When an isolated sheet of GaInSSe in Cm, no. 8 (1L) is calculated with HSE06@PBE, the theoretical band-gap energy is 2.51 eV.
We ran HSE06 hybrid DFT on CdHgMg2Se4 in Cm, no. 8 and found that its theoretical band-gap energy is 1.84 eV.
We ran HSE06 hybrid DFT on InPt8(001) surface in I4/mmm, no. 139 (3.9 Å thin film) and found that its theoretical band-gap energy is 0.00 eV.
We ran PBEsol+DMFT on As4CaCo4La(101) surface in P4/mmm, no. 123 (3.7 Å thin film) and found that its theoretical band-gap energy is 0.00 eV.
We ran HSE06 hybrid DFT on Ca2Ir3V(10-10) surface in P63/mmc, no. 194 (14.2 Å thin film) and found that its theoretical band-gap energy is 0.00 eV.
When FeTi2(001) surface in I4/mmm, no. 139 (9.4 Å thin film) is calculated with r2SCAN+SOC (remark: doubtful), the theoretical band-gap energy is 0.00 eV.
We ran HSE06 hybrid DFT on BaPtAl2 in Cmcm and found that its theoretical band-gap energy is 0.00 eV.
When C5Nb2Ta4 in C2/m, no. 12 is calculated with r2SCAN+SOC, the theoretical band-gap energy is 0.00 eV.